Compound, Space group, System, Functional, Remark, Result
"initially bare rutile TiO2(110), after adsorbing 1.7 HCl per nm²", -, 1.15 nm² cell, r²SCAN+rVV10, sensitive to the slab's thickness, "average Bader charge, before surface modification, on surface Ti atoms that receive 1 added Cl 2.33 e; mean Bader charge of surface Ti bonded to 1 added Cl, after modification 2.32 e; mean interatomic distance, prior to modification, along the Ti–O back bonds that stay intact, for surface Ti binding 1 added Cl 1.911 angstrom; average backbond length to O after the modification for surface Ti bound to 1 of the added Cl (intact backbonds only) 1.994 angstrom"
the reaction CH3O* → HCHO* + H* on Ru(10-11), -, -, harmonic transition-state theory on RPBE//rev-vdW-DF2, -, "log10(k1/s⁻¹), forward step, T = 200 °C 5.0; log10(k1/s⁻¹), forward step, T = 300 °C 6.4; log10(k1/s⁻¹), forward step, T = 400 °C 7.3; log10 of the backward rate constant in site⁻¹ s⁻¹ at 300 °C and unit coverages 4.7"
Al + K system (two neutral atoms in free space), -, "zero of energy at infinitely separated atoms, lowest electronic state obtained", scalar-relativistic ωB97M-V, not checked against measurements, E_int at R = 0.125 Å 12269.2 eV; E_int at R = 0.15 Å 8949.2 eV; E_int at R = 0.2 Å 5163.4 eV; E_int at R = 0.25 Å 3244.2 eV; E_int at R = 0.3 Å 2198.4 eV; E_int at R = 0.35 Å 1588.7 eV
polar o-HfO2 with 3.12% of the cations replaced by Ca and 1.56% of the O sites left vacant as compensation, -, "(111) thin film, +3% epitaxial strain, one Hf31CaO63 SQS supercell, lowest unconstrained path found for ferroelectric switching of 32 f.u.", r²SCAN+rVV10, -, VTS per cation 33.98 Å^3; calculated E_gap (at the transition state) 4.52 eV
amorphous In-Ga-Zn-O (In:Ga:Zn = 1:4:1), -, "Ga atom (bonded to 5 O; to 4 O without the defect; 1.83 Å from the defect) at an O vacancy (charge +2; the missing O was bonded to 3 Ga; nearest metals Ga at 1.8 Å, Ga at 2.1 Å, Ga at 2.3 Å, In at 2.8 Å and Ga at 3.3 Å)", r2SCAN meta-GGA, "not checked against measurements; a learned potential made the glass; includes a lasting rearrangement of the glass; without the cell's charged background, about 0.2 eV higher per unit of positive charge; with the core hole its sign may differ", initial-state Ga 1s core-level binding energy shift relative to the Ga average in the defect-free film 0.14 eV; defect-induced initial-state shift in the Ga 1s binding energy of the same atom 0.18 eV
amorphous In-Ga-Zn oxide (In:Ga:Zn = 2:1:1), -, "O atom (neighbours Zn at 1.99 Å (which has 4 O), In at 2.16 Å (6 O), In at 2.19 Å (5 O), Ga at 2.21 Å (5 O); 3.92 Å from the defect) at an O vacancy holding one H (charge 0; as H on metal; the missing O was bonded to 3 In and 1 Zn; nearest metals In at 1.8 Å, Zn at 2.1 Å, In at 2.2 Å, In at 2.4 Å and Ga at 3.3 Å)", LAK on r²SCAN geometries, a learned potential made the glass; it may ionize in a larger cell; this form is never the stable one in HSE06, s-like net spin within the atom's PAW radius 0.009 electrons; p-projected spin density integrated over the atomic PAW sphere 0.086 electrons
"free-standing monolayer h-BN with a four-atom hole (one N and its three neighbours) whose 6 rim atoms each carry one H, plus one adsorbed Al atom", -, -, rev-vdW-DF2 on r²SCAN+rVV10 geometries, the same calculation in r2SCAN+rVV10 missed its lab check, "binding energy at the global-minimum site with respect to the free atom, positive if bound 0.47 eV; saddle-point energy for permeation relative to the free atom 0.58 eV; energy of the lowest-energy site referenced to the adatom on the pristine sheet -0.15 eV; energy change from an adatom on the pristine sheet to the transition state for crossing the sheet 0.90 eV"
third intermediate in the aqueous cleavage of the Si-N bond of SiF3-NH2 (a cluster model of silicon nitride) by HF, -, "3 further explicit waters, etchant at 1 mol/L, associative path; at this point: adduct", B3LYP-D4/C-PCM, -, "Si–N distance to the leaving group 1.931 angstrom; new-bond length d(Si–O) 1.881 angstrom; ∠(new bond, bond to LG) 88 deg"
"(0001)-oriented AlN (uppermost Al sites ¾ NH2, ¼ NH3) with N-bound MoF5 left by HF elimination between MoF6 and a surface N-H group", -, "reaction MoF5* + H2 → MoHF4* + HF, at a gas pressure of 10 Pa, in a 1.00 nm² simulation cell", transition-state theory on HSE06-D3(BJ)//r²SCAN+rVV10, not checked against measurements; a lower path may exist; the adsorbed by-product has given its proton to another atom; the polar slab has an unscreened field; the precursor's own reaction is doubtful; the reference surface relaxed to a lower form, "log₁₀ of the net reaction rate per surface site (s⁻¹) at 150 °C, side reactions ignored -14.3; log₁₀ of the net reaction rate per surface site (s⁻¹) at 250 °C, side reactions ignored -11.2; log₁₀ of the net reaction rate per surface site (s⁻¹) at 350 °C, side reactions ignored -9.2; log₁₀ of the net reaction rate per surface site (s⁻¹) at 450 °C, side reactions ignored -7.7"
LiNbO3 (lithium metaniobate), #161, "LiNbO3-type phase, compressed in the [0001] direction under uniaxial stress conditions", r2SCAN meta-GGA, -, ρv² of the softest acoustic phonon as q → 0 (compressive strain ε = 14%) 15.4 GPa; ρv² of the softest acoustic phonon as q → 0 (compressive strain ε = 16%) -1.2 GPa
In-Zn-O in the amorphous phase (In:Zn at. ratio 1:5), -, "O atom (bonded to 1 In and 3 Zn; 3.27 Å from the defect) at an O vacancy (charge +2; the missing O was bonded to 3 In; nearest metals In at 2.1 Å, In at 2.3 Å, In at 2.9 Å, Zn at 2.9 Å and Zn at 3.1 Å)", LAK on r²SCAN geometries, such values missed their lab check; a learned potential made the glass; includes a lasting rearrangement of the glass, oxygen-17 quadrupolar coupling C_Q 1.62 MHz
Al3Ru2, #139, "interstitial F diffusion, highest-energy transition state of (001) in-plane migration, F neighboring 2 Al", r2SCAN meta-GGA, -, Bader charge on F -1.02 e; F Bader volume 9.1 Å^3